Compound; Symmetry; System; Method; Remark; Result
α-quartz silicon(IV) oxide; -; Al(Si)–F(i), charge -1, spin 1/2, about C1 symmetry, nucleus: Si with 4 O at 1.63 to 1.70 Å and 1 F at 1.75 Å, 1.7 Å from the atom with the most spin; r2SCAN on HSE06 geometries; -; net spin on the atom (in its Voronoi cell) -0.013 electrons
monoclinic HfO2; P21/c; C on O's site next to N on O's site, charge +2, spin 1/2, on the O site with 3 Hf at a mean 2.08 Å and the O site with 3 Hf at a mean 2.08 Å, about C1 symmetry, nucleus: Hf with 5 O at 2.05 to 2.15 Å, 1 N at 2.25 Å and 1 C at 2.27 Å, 2.27 Å from the atom with the most spin; PBEsol on HSE06 geometries; -; net spin on the atom (in its Voronoi cell) 0.144 electrons
4H-carborundum; -; Co(i), 4H polytype, charge 0, spin 1/2, about Cs symmetry, nucleus: Co with 4 C at 1.94 to 2.03 Å and 6 Si at 2.20 to 2.32 Å, part of the defect and with the most spin; r2SCAN on HSE06 geometries; this charge is never the stable one; net spin on the atom (in its Voronoi cell) 0.737 electrons
elemental silicon; -; Fe(i)–H(i), charge +2, spin 3/2, about Cs symmetry, nucleus: Si with 4 Si at 2.34 to 2.36 Å, 4.79 Å from the atom with the most spin, mean of 2 alike; HSE; -; "net spin on the atom (in its Voronoi cell) 0.011 electrons; net s spin on the atom (in its PAW sphere) 0.001 electrons; net p spin on the atom (in its PAW sphere) 0.006 electrons"
HfSiO4; I41/amd; vacancy of Hf next to interstitial H, charge 0, spin 1/2, about C1 symmetry, nucleus: Si with 4 O at 1.60 to 1.70 Å, 1.7 Å from the atom with the most spin; PBEsol on HSE06 geometries; this charge is never the stable one; net spin on the atom (in its Voronoi cell) -0.006 electrons
beta-Si3N4; P63/m; Al on Si's site next to a vacancy of N, charge +1, spin 1/2, on the N site with 3 Si at a mean 1.73 Å, about Cs symmetry, nucleus: Si with 3 N at 1.69 Å, with the most spin, mean of 2 alike; DD-PBE0 on HSE06 geometries; this charge is never the stable one; net spin on the atom (in its Voronoi cell) 0.267 electrons
zinc-blende Si0.5Ge0.5; F-43m; N(Si), an ordered alloy, charge 0, spin 1/2, about Td symmetry, nucleus: Ge with 4 Si at 2.40 to 2.43 Å, 4.1 Å from the atom with the most spin, mean of 12 alike; r2SCAN on HSE06 geometries; -; net spin on the atom (in its Voronoi cell) 0.011 electrons